An ordered monolayer of the carboxylic acid C19H38O2 (R-COOH → RCOO* + H*, R = octadecyl, H* on a surface anion) on bare rutile TiO2(110) was studied in r2SCAN+rVV10 on rev-vdW-DF2 geometries (remark: this kind of calculation missed its lab check; sensitive to the slab's thickness; at one density or more, not every molecule is bonded to the surface; at one density or more, protons moved, so the layer isn't quite the equation's product), where its grafting density giving the lowest per-molecule energy (of 2.61, 3.49 and 5.23) equals 2.61 molecules/nm².